Calculated properties

We ran HSE on Rb2ZnGeSe4 [P42/mcm] and found that its calculated electronic band gap is 1.1 eV. We ran GGA-PBEsol on trigonal TiRuPt2Si5 [P3m1, #156] (uniaxial [0001] strain of +1.5%, laterally clamped) and found that its calculated electronic band gap is 0.0 eV. When trigonal MgPbSnSe3 [P3m1, #156] (using the MgPbSnS3 cell parameters) is calculated with HSE, the calculated electronic band gap is 0.0 eV. When cubic Pb2ScBiO6 [Fm-3m, #225] is calculated with GGA-PBEsol, the calculated electronic band gap is 2.0 eV. We ran GW (G0W0@HSE06) on tetragonal ordered Sc0.5Ga0.25Al0.25N [I-4, #82] (uniaxial [110] strain of +3%, laterally clamped) and found that its calculated electronic band gap is 4.2 eV. We ran HSE on CsLi2Cl3 [P-4m2] and found that its calculated electronic band gap is 6.8 eV. We ran HSEsol+SOC on trigonal Lu3C2 [P-3m1, #164] and found that its calculated electronic band gap is 0.0 eV. When cubic tin(IV) oxide [Fd-3m, #227] (uniaxial [110] strain of -3.6%) is calculated with DD-r2SCANH, the calculated electronic band gap is 5.1 eV. Measurements on unstrained SnO2 (phase not stated) find a band gap of 3.6 eV (macroscopic bulk). We ran EV93 on triclinic Zn2HgS3 [P1, #1] and found that its calculated electronic band gap is 1.2 eV. We ran r²SCAN on PbSiN2 [I-42d] and found that its calculated electronic band gap is 0.5 eV. We ran revPBE0 on SrPb5Te6 [C2/m] (+1.5% biaxial strain in the (001) plane) and found that its calculated electronic band gap is 2.1 eV. We ran HSE06+D3(BJ) on C26H26S2 [P-1] (at 2 GPa) (remark: doubtful: the cell isn't fully relaxed) and found that its calculated electronic band gap is 3.0 eV.